Computed values

TiBaO2S (P4/mmm) was studied in RPBE, where its average volume per atom equals 16.9 Å^3/atom.